Computed values

We ran RPBE on rescaled r2SCAN geometries on a free-standing 1.12 nm thick (110) film of Mo in Im-3m (5 atomic planes, ordered array of 7.1 Cl adatoms per nm² on the upper surface, at 300 K, current flow in the [1-1-1] direction) (remark: not checked against measurements; the adsorbed atoms are so close that they probably repel and overlap) and found that its ballistic conductance per width is 13.9 G₀/nm, its ballistic conductance per cross-sectional area is 0.963 ×10¹⁵ S/m², its ratio to the bulk's ballistic conductance per area is 0.788, its ratio to the bulk's conductivity (at the same constant relaxation time) is 0.546 and its ratio to the clean film's ballistic conductance (along the same crystal direction) is 0.709.
We ran scalar-relativistic r2SCAN on the isolated neutral Lu–Hf diatomic system (lowest-lying electronic state obtained) and found that its energy of the next electron configuration found above the lowest (1.1 Å apart) is 0.55 eV, its energy of the next electron configuration found above the lowest (1.3 Å apart) is 0.71 eV, its energy of the next electron configuration found above the lowest (1.4 Å apart) is 0.19 eV, its energy of the next electron configuration found above the lowest (1.5 Å apart) is 0.24 eV, its energy of the next electron configuration found above the lowest (1.6 Å apart) is 0.02 eV and its energy of the next electron configuration found above the lowest (1.8 Å apart) is 0.27 eV.
When the gas-phase ion-pair formation e⁻ + SbCl2(SH) → SbCl(SH)⁺ + Cl⁻ + e⁻ is calculated with B2GP-PLYP-D3(BJ)//ωB97X-D3(BJ) (remark: not checked against measurements), the thermochemical threshold energy at 0 K is 7.52 eV.
We ran r²SCAN on an O atom (bonded to 1 In and 3 Zn; 2.71 Å from the defect) at an O vacancy (charge +2; the missing O was bonded to 3 In; nearest metals In at 1.9 Å, In at 2.1 Å, In at 2.6 Å, Zn at 2.9 Å and Zn at 3.3 Å) in amorphous In-Zn-O with In:Zn = 1:1 (remark: such values missed their lab check; a learned potential made the glass) and found that its quadrupole coupling C_Q of ¹⁷O is -2.08 MHz and its field-gradient asymmetry η is 0.47.
We ran HSE06 on r2SCAN geometries on an H atom (neighbours Zn at 1.74 Å (which has 4 O), In at 1.89 Å (4 O); nearest O at 2.73 and 2.82 Å) at an O vacancy holding one H (charge +1; as H on metal; the missing O was bonded to 2 In and 2 Zn; nearest metals In at 2.1 Å, Zn at 2.2 Å, Zn at 2.6 Å, In at 2.6 Å and Zn at 3.3 Å) in amorphous In-Zn-O with In:Zn = 2:1 (remark: such values missed their lab check, which had only other elements; a learned potential made the glass) and found that its quadrupole coupling C_Q of ²H is 0.065 MHz and its field-gradient asymmetry η is 0.16.
When a C atom (bonded to 3 H and O) of intact adsorbed MeOH on (100)-oriented Si0.5Ge0.5 with a bare surface (tilted dimers, p(2×2) superstructure) (adsorbed at a surface density of 0.82 × 10¹⁴ per cm²) is calculated with HSE06 ΔSCF on r2SCAN+rVV10 geometries (remark: not checked against measurements; one random arrangement of the alloy; less sure, as electrons probably drifted into a level that the hole pulls down), the core-level C 1s binding-energy shift (relative to C bonded to 3 H and O in gaseous MeOH) is -0.38 eV.
We ran r2SCAN ΔSCF on a Ga atom (neighbours O at 1.82, 1.82, 1.83 and 1.90 Å; nearest metal In at 2.90 Å) in non-crystalline In–Ga–Zn oxide with [In]:[Ga]:[Zn] = 1:1:2 (melt-quench model no. 4, without defects) (remark: not checked against measurements; a learned potential made the glass) and found that its core-level Ga 2p binding-energy shift (relative to its element's mean in the defect-free film) is -0.33 eV.
When the aqueous equilibrium [Cu(H2O)4]⁺ + C3H4N2 ⇌ [Cu(C3H4N2)(H2O)3]⁺ + H2O (ligand, in any protonation state: pyrazole) is calculated with r2SCAN-D4/SMD//B3LYP-D4 with 12 explicit outer waters (remark: the same calculation in ωB97M-V/SMD missed its lab check; the method's mean absolute error on like measurements is 1.9 log units), the log10 of the binding constant at 25 °C is 8.8.
When ZrB2 in P6/mmm (AlB2 prototype, fully relaxed shear in the (11-20)[0001] slip system) is calculated with r²SCAN (remark: past the first instability in r2SCAN), the strain energy (at 24.5% shear strain) is 431.3 meV/atom, the strain energy (at 28% shear strain) is 539.2 meV/atom, the strain energy (at 31.5% shear strain) is 648.1 meV/atom and the strain energy (at 35% shear strain) is 755.9 meV/atom.
When gaseous PBr2 (name: phosphorus dibromide) is calculated with ωB97M-V//ωB97X-D3(BJ) (remark: not checked against measurements), the vertical ionization energy is 8.51 eV, the adiabatic ionization energy is 8.36 eV, the vertical electron affinity is 1.63 eV, the adiabatic electron affinity is 1.85 eV and the anion vertical detachment energy is 1.99 eV.
We ran ωB97M-V//ωB97X-D3(BJ) on the gas-phase dissociation Si(CH2Ph)F3 → SiF3 + CH2Ph (remark: not checked against measurements) and found that its bond dissociation energy at 0 K is 3.83 eV.
When Ru(C2H4)Cp(CO)2 adsorbed on Ru(10-11) is calculated with r2SCAN+rVV10//rev-vdW-DF2 (remark: the same calculation in rev-vdW-DF2 missed its lab check; a ligand is bound by another atom than usual; some starts fell apart, so it may be short-lived), the formation energy (against Ru(s), CH4(g), H2O(g) and H2(g)) is 7.37 eV.
When the gas-phase reaction SnCl3(NH2) → SnCl2(NH2) + Cl is calculated with a collision-limit estimate on CCSD(T)//PBE0-D3(BJ) (remark: not checked against measurements), the log10 of an upper bound on the high-pressure rate constant in s⁻¹ (200 °C) is -21.8, the log10 of an upper bound on the high-pressure rate constant in s⁻¹ (300 °C) is -15.0 and the log10 of an upper bound on the high-pressure rate constant in s⁻¹ (400 °C) is -10.3.
When gaseous AsCl2(NEt2) is calculated with PBE0-D3(BJ), the shortest As-Cl distance (centre to ligand) is 2.187 Å, the longest As-Cl distance (centre to ligand) is 2.226 Å, the As-N distance (centre to ligand) is 1.796 Å, the intrinsic atomic orbital charge on the central As is 0.85 e and the Bader charge on the central As is 1.43 e.
We ran transition-state theory on optB88-vdW//r2SCAN+rVV10 on MoCl5 adsorbed on a full inhibitor layer of acetic acid (bound by AcOH + OH* → C2H3O2* + H2O; 5.4 per nm²) on amorphous Al2O3 surface bearing 7.2 OH groups per nm² (1.11 nm² surface unit cell) (remark: not checked against measurements; one patch of a glass that a learned potential made; the reference layer relaxed to a lower form; the slab has a lower form; with estimated vibrations) and found that its Arrhenius activation energy of molecular desorption (400 °C) is 1.14 eV, its log10 of the rate constant of molecular desorption in s⁻¹ (250 °C) is 8.4, its log10 of the rate constant of molecular desorption in s⁻¹ (400 °C) is 10.9 and its log10 of the rate constant of molecular desorption in s⁻¹ (550 °C) is 12.4.
When C2H4 on the (111) surface of iridium precovered with 9.7 zinc atoms per nm² (1.03 nm² surface supercell) is calculated with optB88-vdW//rev-vdW-DF2 (remark: the same calculation in rev-vdW-DF2 missed its lab check on clean surfaces), the adsorption energy (negative if bound) is -0.97 eV and the change in adsorption energy from the clean surface (positive if weaker) is 0.38 eV.
When the gas-phase reaction GaMe2(NEt2) → GaMe2 + NEt2 is calculated with a collision-limit estimate on ωB97M-V//PBE0-D3(BJ) (remark: not checked against measurements), the log10 of an upper bound on the high-pressure rate constant in s⁻¹ (200 °C) is -16.4, the log10 of an upper bound on the high-pressure rate constant in s⁻¹ (300 °C) is -10.1 and the log10 of an upper bound on the high-pressure rate constant in s⁻¹ (400 °C) is -5.7.
When the P63mc phase of ZnO incorporating 2.6×10²¹ Mo atoms per cm³ in place of 6.25% of its Zn atoms (periodically repeated neutral dopants, lattice constants fixed at the undoped r2SCAN values, no SOC) is calculated with TASK on r2SCAN geometries (remark: not checked against measurements; dopant states pin the Fermi level, so the carrier count is an estimate), the mean energy of the second-lowest majority-spin Mo d level in the conduction band (above the valence band edge) is 4.15 eV, the bottom of the second-lowest majority-spin Mo d level in the conduction band (above the valence band edge) is 3.53 eV, the top of the second-lowest majority-spin Mo d level in the conduction band (above the valence band edge) is 4.41 eV, the filling of the second-lowest majority-spin Mo d level in the conduction band is 1 % and the share on Mo of the second-lowest majority-spin Mo d level in the conduction band is 54 %.
When the reaction O-H* + Sn(iPr)(NMe2)3 → O-Sn(iPr)(NMe2)2* + HNMe2 (first ligand exchange) on hexagonal wurtzite ZnO(0001) surface hydroxylated with 5.6 bridge-bonded OH per nm² (surface cell area 1.08 nm²) is calculated with rev-vdW-DF2//r2SCAN+rVV10 (remark: not checked against measurements; the polar slab has an unscreened field), the adsorption energy before reaction (negative if bound) is -1.69 eV, the reaction energy (from the separated reactants to the separated products) is -1.39 eV, the reaction energy (from the separated reactants to the separated products, at the best site found) is -1.70 eV, the reaction energy (from the separated reactants to the adsorbed products, before desorption) is -1.98 eV and the desorption energy of the gaseous product is 0.59 eV.
We ran GGA-PBEsol on wurtzite AlN with Sc on 33.3% of the cation sites ((0001) film at +1% biaxial strain, one quasi-random Al32Sc16N48 cell, uniform polarization reversal through the layered hexagonal structure) and found that its spontaneous polarization (half the charge switched along c) is 100.3 μC/cm².
When [InF(OH)(H2O)4]+ in aqueous media (six-coordinate octahedral, total spin 0) is calculated with B3LYP-D4/C-PCM with no outer waters, the highest harmonic wavenumber is 3808 cm-1.
We ran PBE0-D3(BJ)//ωB97X-D3(BJ) on the gas-phase dissociative electron attachment e⁻ + HfPh(OMe)3 → Hf(OMe)3 + Ph⁻ (remark: not checked against measurements) and found that its thermochemical threshold energy at 0 K is 2.80 eV.
We ran ωB97M-V//ωB97X-D3(BJ) on the gas-phase dissociative ionization e⁻ + SF2Cl → SFCl⁺ + F + 2 e⁻ (remark: not checked against measurements) and found that its thermochemical threshold energy at 0 K is 11.74 eV.
When an isolated Mn adatom on clean m-HfO2(-111) (before reaction with the surface) is calculated with GGA-PBEsol (remark: the same calculation in r2SCAN+rVV10 missed its lab check; rests on an intact structure that is metastable against reacting with the surface), the binding energy against the free atom (positive if bound) is 1.54 eV.